DFT results

Within r²SCAN+rVV10, a freestanding (010)-oriented ZrO2 thin film 8 cation layers thick, cut from the ferroelectric orthorhombic Pca2_1 phase (polar axis c, with 2 × (O replaced by 2 F) on each face per 27 Å² cell) (remark: not checked against measurements; the k-mesh can miss a band edge) is found to have an electron affinity measured from the bulk EC to the mean of the two surface vacuum levels of 3.50 eV. a freestanding (101)-oriented Hf0.5Zr0.5O2 thin film 12 cation layers thick, cut from the ferroelectric orthorhombic Pca2_1 phase (polar axis c, Hf and Zr in alternate planes, 1×2 cell, with 1 × (O²⁻ added on the positive face and O²⁻ taken off on the negative face) per 74 Å² cell) was studied in one-shot HSE06 on r²SCAN+rVV10 orbitals and geometries (remark: not checked against measurements; the k-mesh can miss a band edge), where its electron affinity (EA) based on the bulk conduction band edge, on the face with positive polarisation charge equals 2.22 eV and its Eea relative to the bulk conduction-band edge (negatively polarised face) equals 1.27 eV. a vacuum-separated HfO2 (100) slab containing 6 cation layers and constructed from the monoclinic structure (space group P21/c) (with 1 HF taken up on each face per 27 Å² cell) was studied in r²SCAN+rVV10 (remark: not checked against measurements; sensitive to the arrangement of H; the k-mesh can miss a band edge), where its electron affinity measured from the bulk EC to the mean of the two surface vacuum levels equals 3.75 eV.